First-principles data

compound; space group; system; theory; remark; result
orthorhombic TiSi; Pnma, no. 62; Re diffusion via vacancies, substituting for Ti, with an Ti vacancy partner, cell setting b < c < a; r2SCAN; -; "Bader charge on Re in the most stable configuration -0.48 e; magnetic moment of Re in the lowest-energy state 0 μB; defect-induced volume change upon relaxation, lowest-energy state -7.1 Å3; minimum Re-Si distance in the ground state 2.49 Å; minimum Re-Ti distance in the ground state 3.20 Å"
Ga₂O₃ with an amorphous structure; -; "H atom (neighbours Ga at 1.54 Å (which has 3 O), Ga at 2.15 Å (5 O); nearest O at 2.35 and 2.38 Å) at interstitial H (charge -1; as H on metal; nearest metals Ga at 1.5 Å, Ga at 2.2 Å, Ga at 2.7 Å, Ga at 2.8 Å and Ga at 2.9 Å)"; LAK on r2SCAN geometries; "such values missed their lab check, which had only other elements; a learned potential made the glass; usually not the lowest form at this charge"; "C_Q(²H) 0.088 MHz; electric field gradient asymmetry parameter 0.11"